With r2SCAN+rVV10//rev-vdW-DF2, we obtain for the reaction 5 NbF5(g) + 37/4 SiHCl3(g) + 37/4 H2(g) → Nb5Si3(s) + 25/4 SiF4(g) + 111/4 HCl(g) (remark: this method missed its lab check, putting depositions too far uphill) a reaction energy (electronic) of 7.25 eV, a ΔG_rxn (200 °C, each gas at 1 bar) of 1.24 eV, a ΔG_rxn (300 °C, each gas at 1 bar) of -0.01 eV and a ΔG_rxn (400 °C, each gas at 1 bar) of -1.25 eV.

With r2SCAN+rVV10, we obtain for initially bare AlN(10-10), after replacing 3.2 N per nm² by 3 Cl each (0.93 nm² cell) a q_Cl from Bader charge analysis, averaged over added Cl with 2 Al in the first coordination shell of -0.86 e and an average Cl–Al bond length of added Cl bonded to 2 Al of 2.311 Å.